Simulation summary

formula; space group; system; functional; remark; result
Ga₃RhSr(100) slab; I4mm; t_film = 13.0 Å; rev-vdW-DF2; -; work function 3.67 eV
Tb2O3; P-3m1; (0001) surface, 5.8 Å film; r²SCAN; doubtful: the cells may be in different spin or electronic states, so their differences needn't come from the stated change; surface energy 1.32 J/m2
AlFe₂Mn; F4̄3m; -; r²SCAN+rVV10; -; "density of states within about 0.4 eV of the Fermi level 0.887 states/eV per atom; spin polarisation near the Fermi level 0.04 %; largest spin moment on one atom 3.339 μB"
Al₃Ca₂Pt₄Si; P4̄m2; neutral calcium vacancy (VCa), relative to the pure elements, supercell of 30 atoms; PBEsol; -; formation energy 3.36 eV
Ag₂Cu₆Rh; Imm2; -; r²SCAN+SOC; doubtful: it includes the strain energy of another functional's geometry; formation energy 0.10 eV/atom
C₂HfMoN₂TaZr; C2/m; -; r²SCAN; -; "density 10.91 g/cm³; mean distance to the nearest neighbour 2.204 Å; lattice constant a 10.47 Å; lattice constant b 3.164 Å; lattice constant c 11.15 Å; β of the conventional cell 99.09 °"
Mg₄Zn₅Zr(110) slab; P4/mmm; t_film = 4.5 Å; HSE06; -; calculated band gap 0.00 eV
strontium tungsten oxide; C2/c; substitutional potassium impurity at the strontium site (KSr), on 1 of 4 sublattice sites; HSE06; doubtful: it includes the strain energy of another functional's geometry; substitution energy 6.46 eV
In2Ga3P4As; Imm2; (100) surface, 4.0 Å film; HISS; -; calculated band gap 2.40 eV
Sc₅Si₃; P6₃/mcm; substitutional tantalum impurity at the scandium site (TaSc) (8-fold site), on 1 of 30 sublattice sites; optB88-vdW; -; density of states within about 0.4 eV of the Fermi level 0.722 states/eV per atom
Bi₂In₂Sb₂Te₉; C2/m; 2D slab, 1-layer-thick film; HSE06+D3(BJ); -; ionization potential 5.38 eV
PPb₆SnTe₆; P1; well-separated dopants; r²SCAN; -; "lattice constant a 10.11 Å; lattice constant b 10.14 Å; lattice constant c 10.29 Å; shortest distance between the two P atoms 7.845 Å"